| Compound | Symmetry | Method | Film's extinction coefficient k at 365 nm | Film's refractive index n at 365 nm |
|---|---|---|---|---|
| B₆La₃Ru₈ | Fmmm | r2SCAN, with independent particles | 2.60 | 3.00 |
| GaGe₃Ni₄ | Pmc2₁ | r2SCAN, with independent particles | 2.00 | 2.70 |
| O₃SrTc | Pnma | r2SCAN with the gap of HSE06, with independent particles | 1.48 | 3.63 |
| B₂CNi₂Pr | I4/mmm | r2SCAN, with independent particles | 2.30 | 1.84 |